Simulation summary

HSE06 ΔSCF on r2SCAN geometries gives the Sc-H pair (Sc_Hf–H_i) in monoclinic HfO2 (charge 0, atom: Hf with 7 O at 2.04 to 2.24 Å, 2.7 Å from the defect) (remark: such values missed their lab check, which had only other elements; the frozen core may make Hf's shifts 10 to 20% too large) a Hf 4f core-level shift (CLS) referenced to the ideal bulk crystal of 0.25 eV.

r²SCAN gives an unsupported 5.12-nm-thick nanosheet with (111) faces, made of Ir (Fm-3m) (23 atomic layers thick, [10-1] transport at 300 K, states projected onto atom-centered spheres) a layer-resolved ballistic conductance fraction (layer 7 from the top) of 4.2 %, a layer-resolved ballistic conductance fraction (layer 8 from the top) of 4.2 %, a layer-resolved ballistic conductance fraction (layer 9 from the top) of 4.3 %, a layer-resolved ballistic conductance fraction (layer 10 from the top) of 4.3 %, a layer-resolved ballistic conductance fraction (layer 11 from the top) of 4.3 % and a layer-resolved ballistic conductance fraction (layer 12 from the top) of 4.2 %.

RPBE//r2SCAN+rVV10 gives the ligand transfer F* + Sn(CH3)4 → CH3* + SnF(CH3)3, which hands CH3 to a top Zn atom (originally bonded to 4 F and 1 O) on fluorinated hexagonal wurtzite (P6_3mc) ZnO(10-10) with 11.9 F/nm² (1.34 nm² supercell) (remark: not checked against measurements; the surface is metastable, as it has a lower form) a ΔE_min of the bound states found relative to the separated reactants of 0.70 eV and a reaction energy from the deepest bound state found to the separated products of -0.14 eV.

r²SCAN gives Cl in an interstitial position (Cl_i) in Ag (Fm-3m) (at 1 bar Cl2, assuming no compound formation) (remark: not checked against measurements) a log10 of the equilibrium concentration of dissolved Cl in atoms per host atom at 100 °C of -32.4, a log10 of the equilibrium concentration of dissolved Cl in atoms per host atom at 400 °C of -19.9 and a log10 of the equilibrium concentration of dissolved Cl in atoms per host atom at 800 °C of -14.1.